Calculated properties

Compound; Symmetry; System; Method; VBM depth below vacuum [eV]
Ba7VO2(O2)7; #8; (010) slab; r2SCAN meta-GGA; 4.46
Zn2PN3; Cmc21; (100) surface; r2SCAN+rVV10; 5.36
BaPd2S4; #11; (201) slab; r2SCAN meta-GGA; 4.65
Cu2MgO3; #59; (001) slab; r2SCAN+rVV10; 3.69